First-principles data

optB88-vdW//rev-vdW-DF2 gives the reaction Ti(N(CH3)2)4* → Ti(N(CH3)2)3* + N(CH3)2* on Si-terminated C54-TiSi2(111) precovered with 8.8 Si per nm² (1.82 nm² cell) (remark: the same calculation in rev-vdW-DF2 missed its lab check on clean surfaces' barriers; the surface itself rearranges; the barrier may be far too high, as the path may not begin at the reactant's lowest pose; the search may have missed a lower arrangement of the layer) a reverse activation energy relative to the separately adsorbed products of 0.93 eV.

r²SCAN+rVV10 gives a C atom (in a molecule with no bond to the surface; bonded to 3 H and C; one of 6 alike) of intact adsorbed SiH2(NHtBu)2 on hydroxylated α-Al2O3(0001) surface with 15.3 bridging OH groups per nm² (coverage 0.73 per nm²) a d(C–H) of 1.09 Å, a C–C bond length of 1.53 Å and a height h above the top non-H atom of the adsorbate-free slab of 5.2 Å.

r²SCAN on HSE06 geometries predicts that sulfur replacing nitrogen adjacent to a missing aluminum atom (SN–VAl) in wurtzite aluminum nitride (#186) (charge -1, spin 1/2, about C1 symmetry, nucleus: Al with 4 N at 1.87 to 1.89 Å, 1.87 Å from the atom with the most spin) has a ²⁷Al CQ of 2.96 MHz and a ∫(ρ↑ − ρ↓) dV over the atom's Voronoi cell of -0.003 electrons.

HSE gives strontium replacing magnesium (SrMg) in normal spinel magnesium aluminate a d_min(Sr–O), q = +2 of 2.22 Å, an off-centre displacement of the Sr atom at charge +2 of 0.42 Å, a d_min(Sr–O), q = +1 of 2.17 Å and an off-centre displacement of the Sr atom at charge +1 of 0.11 Å.

rev-vdW-DF2//r²SCAN+rVV10 gives the etch step F2(g) → F (on the site's neighbour Si) + F (on the site's own Si), with the surface's Si-Si parted (the first reaction of F2 near the Si-Si dimer bond of (*Si)2(*SiH)SiH; doped with As; As in place of a subsurface Si, two bonds from the site) on (2×1)-reconstructed Si(100) surface with each dimer atom capped by a single H (1.18 nm² cell) (remark: not checked against measurements; a state is metallic, and so sensitive to the k-mesh; for very heavy doping, and the dopant's effect is uncertain by about 0.1 eV) a ΔE (separated reactants → product) of -6.49 eV.

r²SCAN+rVV10 predicts that the reaction O-H* + (O)2GaMe* → (O)3Ga* + CH4 (later ligand exchange; following O-H* + GaMe3 → O-GaMe2* + CH4 and then O-H* + O-GaMe2* → (O)2GaMe* + CH4; the grafted Ga is bonded to three O of the surface) on hydroxylated m-HfO2(001) with 7.6 bridging OH per nm² (1.06 nm² cell) (remark: may be largely strain) has an equilibrium length of the product's newly created Ga-O bond of 1.80 Å.

PBEsol + harmonic transition-state theory on rescaled r²SCAN geometries and vibrations gives diffusion of interstitial chlorine in tetragonal molybdenum disilicide (#139) (on the way Cl takes a site of Si and pushes that atom out, in the fastest direction, within the (001) plane, under 1 bar of Cl2, as if the solution stayed dilute and no compound formed) (remark: not checked against measurements; one saddle of the network is mostly a move of host atoms, with an assumed prefactor) a log₁₀ of the permeability Φ (atoms m⁻¹ s⁻¹) at 100 °C of -104.9, a log₁₀ of the permeability Φ (atoms m⁻¹ s⁻¹) at 400 °C of -50.1 and a log₁₀ of the permeability Φ (atoms m⁻¹ s⁻¹) at 800 °C of -24.6.

PBEsol ΔSCF on r²SCAN+rVV10 geometries predicts that a surface Zr atom (bonded to 6 O, and to N of the adsorbate; 1.4 Å below the adsorbate-free surface's top heavy atom) beside intact adsorbed Zr(NMe2)4 on hydroxylated m-ZrO2(-111) at a bridging OH coverage of 4.5 nm⁻² (coverage 0.75 per nm²) (remark: its lab check passed, but had no case like this; a bond of the surface opens; less sure for a transition metal in a compound) has a Zr 3d5/2 relative binding energy (substrate line set to zero) of -0.09 eV.

r²SCAN on r²SCAN+rVV10 geometries predicts that an O atom (bonded to Mo, and to Si of the surface) of intact adsorbed MoOCl4 on bare CoSi2(111) slab whose topmost trilayer is Si–Co–Si (coverage 0.91 per nm²) (remark: partly dissociated, with a bond stretched by over 18%; at best metastable, as a reacted form is lower) has an atoms-in-molecules (AIM) charge on O in the ground state of -1.29 e, a final-state Bader charge of O, including the core-hole charge of -0.85 e and a Bader electrons gained by the adsorbate upon core-hole creation (overestimates the charge transfer) of 0.70.

r²SCAN predicts that a Ga atom (neighbours O at 1.85, 1.90 and 1.98 Å; H at 1.57 Å; nearest metal Ga at 3.10 Å; 1.57 Å from the defect) at interstitial H (charge -1; as H on metal; nearest metals Ga at 1.6 Å, In at 2.5 Å, In at 2.8 Å, In at 3.0 Å and Ga at 3.2 Å) in amorphous In-Ga-O with In:Ga = 2:1 (remark: not checked against measurements; a learned potential made the glass; usually not the lowest form at this charge; without the cell's charged background, about 0.2 eV higher per unit of positive charge; with the core hole its sign may differ) has an initial-state gallium 1s core-electron binding energy minus its mean value in the film without defects of -0.18 eV and an initial-state Ga 1s core-level binding energy shift relative to the same atom in the defect-free structure of -0.60 eV.

r²SCAN gives an O atom (bonded to 1 In, 1 Ga and 1 Zn; to 2 In, 1 Ga and 1 Zn without the defect; 2.58 Å from the defect) at an O vacancy (charge +2; the missing O was bonded to 1 Ga and 3 Zn; nearest metals Zn at 2.1 Å, Zn at 2.3 Å, Ga at 2.9 Å, Zn at 2.9 Å and Zn at 3.4 Å) in a-InGaZnO (In:Ga:Zn = 1:1:2) (remark: such values missed their lab check; a learned potential made the glass) a ¹⁷O quadrupolar coupling constant C_Q of 3.65 MHz and a ηQ of 0.53.

HISS + transition-state theory with a kT/h prefactor predicts that an O dangling bond (backed by one Al and one H) near the interface of amorphous Al2O3 on monolayer WSe2 (0.9 Å into the amorphous Al2O3 from interface 2, total charge 0, reaction: O-H → bare O + H on a nearby anion) (remark: one path at one site in one model; not checked against measurements) has a log10(kf/s⁻¹) with zero-point energy correction at 125 °C of 2.3 and a log10(kf/s⁻¹) with zero-point energy correction at 400 °C of 6.9.

RPBE//rev-vdW-DF2 predicts that the reaction HCHO* → HCO* + H* on Si-terminated HfSi(210) (axes b < c < a) has a forward barrier Ea,fwd, referenced to the adsorbed reactant of 0.85 eV and a transition-state energy referenced to the vapour-phase reactant of -0.35 eV.

r²SCAN-D4/SMD//B3LYP-D4 gives the aqueous cleavage of the Ga-P bond of Ga(OH)2(H2O)-PH2 (a cluster model of GaP) by H3PO4 (1 further explicit water, etchant at 1 mol/L, a path on which the metal first binds the new group) (remark: this method missed its lab check; the change with temperature is unreliable; the metal has fewer neighbors than in many solids, so may react far more easily than its film; the metal may hold too few waters; ωB97M-V's barriers on metals are below measured ones) a log10 of the per-bond transition state theory rate in s⁻¹ at 80 °C in 1 M etchant of 6.2 and a log10 of the per-bond transition state theory rate in s⁻¹ at 160 °C in 1 M etchant of 7.5.

r²SCAN with half a core hole predicts that an O atom (neighbours Ga at 1.96 Å (which has 4 O), Ga at 2.00 Å (4 O), In at 2.15 Å (5 O), In at 2.23 Å (6 O); 2.98 Å from the defect) at an O vacancy (charge +2; the missing O was bonded to 1 In and 2 Ga; nearest metals In at 2.2 Å, Ga at 2.4 Å, Ga at 2.8 Å, In at 2.9 Å and In at 3.4 Å) in amorphous In-Ga-O with In:Ga = 1:1 (1 eV broadening, energy scale calibrated to ZnO's measured peak) (remark: such values missed their lab check; a learned potential made the glass; includes a lasting rearrangement of the glass) has a rising-edge energy at 0.25 Mb in the O K-edge absorption spectrum of 532.67 eV, an intensity-weighted mean energy of the O K-edge absorption (528–548 eV) of 538.80 eV, an energy of the 1st of 3 peaks in the oxygen K-edge X-ray absorption spectrum of 534.4 eV, a position of the 2nd of 3 oxygen K-edge absorption peaks of 536.9 eV and an O K-edge absorption peak energy (3rd of 3 peaks) of 539.6 eV.

r²SCAN gives vacancy-mediated migration of silver in cubic OsAl (#221) (on Al's site, paired with a vacancy of Al) a q_Bader(Ag) at the transition state of -0.99 e, a magnetic moment of Ag at the transition state of 0.01 μB, a saddle-point relaxation volume of 6.8 Å^3, a shortest Ag–Al separation in the transition-state geometry of 2.37 Å and a shortest Ag–Os separation in the transition-state geometry of 2.76 Å.

r²SCAN+rVV10 gives one HCl molecule on free-standing monolayer h-BN with a 13-atom hole of the three rings about one B, singly H-terminated at all 9 rim atoms (at the transition state for passing through) a calculated band gap at Γ for a periodic sheet of 92 atoms of 4.70 eV.

RPBE at r²SCAN's lattice gives carbon replacing oxygen adjacent to zinc replacing gallium (CO–ZnGa) in beta-gallium oxide (#12) (charge 0, at a 3-fold site of O and a 4-fold site of Ga, C1 symmetry, local vibrational mode: the only one, mainly a stretch of O-C) (remark: its lab check passed, but had no case like this; may lie within the host's longitudinal optical band) a harmonic wavenumber ν̃ of 832 cm⁻¹.

PBEsol on HSE06 geometries gives platinum in an interstitial position (Pt_i) in hexagonal gallium nitride (charge +3, spin 1/2, about C1 symmetry) (remark: this charge is never the stable one) a summed spin population Σρ(Ga) of 0.06 electrons, a summed spin population Σρ(N) of 0.52 electrons and a summed spin population Σρ(Pt) of 0.42 electrons.

PBEsol ΔSCF on HSE06 geometries predicts that a Si atom (bonded to 1 P at 2.29 Å and 3 Si at 2.34 to 2.41 Å; bonded to the added P; 1.9 Å into the Si from the interface) at a Si dangling bond (backed by three Si, a model of the Pb1 centre) with P in place of the Si (charge 0; 0.6 Å into the Si from the interface) in a stack of SiO2-on-silicon system with (001) substrate orientation (remark: atoms' shifts narrowly missed their lab check; one small model of the interface; the frozen core made Si's shifts 12% too large in test molecules) has a Si 2p CLS vs. the same atom with the defect absent of 0.33 eV, a contribution of initial-state effects to the silicon 2p XPS shift compared with the same atom without the defect of 0.35 eV and a final-state term of ΔEB(Si 2p) relative to the same atom in the defect-free model of -0.02 eV.

r²SCAN ΔSCF on r²SCAN+rVV10 geometries predicts that a surface Ga atom (bonded to 3 As, and to S of the adsorbate; 0.4 Å below the adsorbate-free surface's top heavy atom) beside intact adsorbed H2S on GaAs(110) (clean surface) (coverage 0.74 per nm²) (remark: its lab check passed, but had no case like this; its calibration, in a metal, may not carry over) has a Ga 2p3/2 BE (vs. E_vac of the adsorbate-free surface, one-point calibration to experiment) of 1121.93 eV.

PBE0-D3(BJ)/SMD//B3LYP-D4 predicts that OH⁻-mediated Sn–O bond scission in the SnO2 model cluster Sn(OH)F2-OSn(OH)3 in water (3 further explicit waters, etchant at 1 mol/L, hydrolysis) (remark: this method missed its lab check; includes the metal's uptake of water; the metal may hold too few waters; forms with a further bridge, which can be much lower, were left out) has a ΔG(separated reactants → reactant complex) at 25 °C of -190.2 kJ mol⁻¹, a Gibbs energy of the activated complex for tin–oxygen bond rupture minus that of the isolated reactants at 25 °C of -138.8 kJ mol⁻¹ and a ΔGPC relative to isolated reactants (T = 25 °C) of -153.8 kJ mol⁻¹.

PBEsol ΔSCF on r²SCAN+rVV10 geometries predicts that an F atom (bonded to Ta of the surface; F-surface Ta 1.91 Å; one of 3 alike) of reacted hexafluorobutadiene (split into C4F2 (on N and Ta) and 4 × F (on Ta)) on adsorbate-free cubic-phase TaN(100) with structural distortion (coverage 0.65 per nm²) (remark: not checked against measurements; the thin slab distorts; the surface is metastable, as it has a lower form; the slab is probably too thin, so it may be 0.4 eV off; other products may be lower) has a ΔEB(F 1s) + Φ(adsorbate-free surface), relative to the average over 6 F bonded to C in gaseous C4F6 of -6.73 eV.

ωB97M-V/C-PCM//B3LYP-D4 predicts that the wet acid-etch step in which aqueous H3O⁺ hydrolyses the Si-O bond of Si(CH2Cl)(CH3)2-OSiH3 (silylated oxide or low-k film cluster model) (3 further explicit waters, etchant at 1 mol/L, direct path with no adduct) (remark: this method missed its lab check; probably too high, as the hydronium must stay beside the bond) has a ΔG(separated reactants → reactant complex) at 25 °C of 45.2 kJ mol⁻¹, a free-energy level of the transition state relative to the separated reactants, Si-O bond making with Si-O scission and H transfer, 25 °C of 102.8 kJ mol⁻¹ and a ΔGPC relative to isolated reactants (T = 25 °C) of 54.6 kJ mol⁻¹.

HSE gives a single oxygen vacancy near the interface between (100)-oriented orthorhombic HfO2 and the amorphous SiO2 beneath it (0.7 Å into the orthorhombic HfO2 from interface 1, at a site bonded to 2 Hf, Fermi level at the VBM of orthorhombic HfO2, against O2 molecules) (remark: one site in one model; a lower state of another sort isn't counted; not checked against measurements) a formation energy of the +2 charge state of -2.80 eV.

rev-vdW-DF2 gives Al(N(CH3)2)I adsorbed on Al-terminated D023-ZrAl3(110) (remark: this method missed its lab check) an E_form (ref. Al(s), CH4(g), NH3(g), HI(g), H2(g)) of -1.45 eV.

optB88-vdW//rev-vdW-DF2 gives the reaction Ru(EtCp)2* + H* → Ru(EtCp)* + EtCpH* on Ru(10-11) (EtCpH: 1-ethylcyclopentadiene) (remark: the same calculation in rev-vdW-DF2 missed its lab check; the path may rise further; only an estimate, as no saddle converged) an activation energy Ea (reference: reactants adsorbed separately) of 1.55 eV.

LC-ωPBE-D3(BJ)/SMD//B3LYP-D4 predicts that aqueous-phase scission of the zirconium–oxygen bond in Zr(OH)3-OZr(OH)3 (a molecular model for ZrO2) by H3PO4 (3 further explicit waters, etchant at 1 mol/L, a path on which the metal first binds the new group) (remark: this method missed its lab check; includes the metal's uptake of water; the metal may hold too few waters; forms with a further bridge, which can be much lower, were left out) has a ΔGPC relative to isolated reactants (T = 25 °C) of -115.1 kJ mol⁻¹.

RPBE on r²SCAN geometries gives potassium replacing nickel (KNi) in orthorhombic nickel monosilicide (#62) (rich limits set by the pure elements or spontaneous vacancies, ignoring other compounds) (remark: not checked against measurements) a dissolution energy of K from bulk K (Ni-rich) of 7.03 eV and a dissolution energy of K from bulk K (Si-rich) of 6.11 eV.

r²SCAN gives Ge dangling bond back-bonded to two Ge and one O near the HfO2/Ge(001) interface (0.4 Å into the Ge from interface 2, the lower (001) face of Ge against HfO2, total charge 0, reaction: Ge• + HF → Ge-F + H) (remark: one path at one site in one model; may include a change elsewhere in the stack; not checked against measurements) a ΔE of reaction, isolated reactants to isolated products of 1.48 eV.

B3LYP-D4/C-PCM predicts that the first transition state in the aqueous cleavage of the In-O bond of In(OH)2(H2O)-OSi(OH)3 (a cluster model of a silicate of In) by H2O2 (keeping its O-O bond) (3 further explicit waters, etchant at 1 mol/L, a path on which the metal first binds the new group; at this point: In-O forms) has an indium–oxygen separation along the bond to the leaving group of 2.105 Å, an imag. freq. (abs. value) of 81 cm⁻¹, an In···O distance for the bond being formed of 3.054 Å and an angle between the forming bond and the leaving-group bond of 69 °.

RPBE gives orthorhombic Rh2Si (#62) (Co2Si-type structure, axes b < a < c, in tension along [001], other stresses relaxed) a Cauchy stress at 1% tensile strain of 1.45 GPa, a Cauchy stress at 2.5% tensile strain of 3.44 GPa, a Cauchy stress at 5% tensile strain of 6.30 GPa, a Cauchy stress at 7.5% tensile strain of 8.35 GPa, a Cauchy stress at 10% tensile strain of 9.36 GPa and a Cauchy stress at 12.5% tensile strain of 9.51 GPa.